First-principles data

Calculations on a Cd6GeO8(100) slab (Fm-3m) with r²SCAN yield a surface energy per unit area of 0.7 J m⁻².
Calculations on SnBi4S7 (P-3m1) with HSE06+D3 yield a magnetic moment per atom of 0.0 μB per atom.